[DFT (r2SCAN)] half-Heusler LaPtBi: calculated band gap = 0.0 eV